First-principles data

CaMgZn₂Al(100) surface [I4̄m2], 10.5 Å film | LDA | workfunction: 3.77 eV
ordered In₀.₂Al₀.₈P₀.₈As₀.₂(010) surface [Imm2], 7.9 Å film | r²SCAN | specific surface energy: 0.90 J/m^2